DFT results

[DFT-PBEsol] orthorhombic CrMn₂C (space group Cmcm): density of states within about 0.4 eV of the Fermi level = 0.974 states/eV per atom
[vdW-DF2] orthorhombic ordered In₀.₇₅Al₀.₂₅As₀.₇₅Sb₀.₂₅ (space group Pmm2), P-for-Sb substitution (PSb), 1-in-4 replacement (remark: doubtful: it includes the strain energy of another functional's geometry): substitution energy = -0.51 eV
[DFT-PBEsol] Co2ZnSn4 (space group R-3m): bulk modulus = 98 GPa
[DFT-r2SCAN] monoclinic ordered GeMgSeS₀.₅Te₀.₅ (space group Cm): hole mass (harmonic mean over directions) = 0.322 m_e, median energy of the optical transitions = 3.471 eV, energy of mixing from Ge2Mg2S3Te and Ge2Mg2Se3Te in the Cm structure = 8.137 meV/atom